Simulation summary

At the r²SCAN level, Ru₂FeScC (P4/mmm, no. 123) shows an imaginary part of the dielectric constant due to interband transitions at 3 eV of 23 and an imaginary part of the dielectric constant due to interband transitions at 5 eV of 9.3. According to r²SCAN, Ni2In-type ytterbium dihydride has an imaginary part of the dielectric constant due to interband transitions at 0.5 eV of 6.1, an imaginary part of the dielectric constant due to interband transitions at 0.75 eV of 7.6, an imaginary part of the dielectric constant due to interband transitions at 1 eV of 13, an imaginary part of the dielectric constant due to interband transitions at 1.25 eV of 11, an imaginary part of the dielectric constant due to interband transitions at 1.5 eV of 8.3 and an imaginary part of the dielectric constant due to interband transitions at 2 eV of 9.4. At the r²SCAN level, SnNi (P6/mmm, no. 191) shows an imaginary part of the dielectric constant due to interband transitions at 3 eV of 11 and an imaginary part of the dielectric constant due to interband transitions at 5 eV of 10. According to r²SCAN, GaZn₂Au₄Mg (R3̄m, no. 166) has an imaginary part of the dielectric constant due to interband transitions at 3 eV of 6.6 and an imaginary part of the dielectric constant due to interband transitions at 5 eV of 2.9. At the r²SCAN level, Mg2GaSi (P21/m) shows an imaginary part of the dielectric constant due to interband transitions at 3 eV of 37 and an imaginary part of the dielectric constant due to interband transitions at 5 eV of 6.1. According to r²SCAN, Rh₈ScCa₃ (R3m, no. 160) has an imaginary part of the dielectric constant due to interband transitions at 0.5 eV of 59, an imaginary part of the dielectric constant due to interband transitions at 0.75 eV of 47, an imaginary part of the dielectric constant due to interband transitions at 1 eV of 51, an imaginary part of the dielectric constant due to interband transitions at 1.25 eV of 61, an imaginary part of the dielectric constant due to interband transitions at 1.5 eV of 53 and an imaginary part of the dielectric constant due to interband transitions at 2 eV of 20. At the r²SCAN level, InPd₆Sc₅ (Immm, no. 71) shows an imaginary part of the dielectric constant due to interband transitions at 0.5 eV of 107, an imaginary part of the dielectric constant due to interband transitions at 0.75 eV of 47, an imaginary part of the dielectric constant due to interband transitions at 1 eV of 23, an imaginary part of the dielectric constant due to interband transitions at 1.25 eV of 13, an imaginary part of the dielectric constant due to interband transitions at 1.5 eV of 9.5 and an imaginary part of the dielectric constant due to interband transitions at 2 eV of 6.2. According to r²SCAN, PtMnGe (P6̄m2, no. 187) has an imaginary part of the dielectric constant due to interband transitions at 0.5 eV of 33, an imaginary part of the dielectric constant due to interband transitions at 0.75 eV of 42, an imaginary part of the dielectric constant due to interband transitions at 1 eV of 23, an imaginary part of the dielectric constant due to interband transitions at 1.25 eV of 17, an imaginary part of the dielectric constant due to interband transitions at 1.5 eV of 16 and an imaginary part of the dielectric constant due to interband transitions at 2 eV of 19.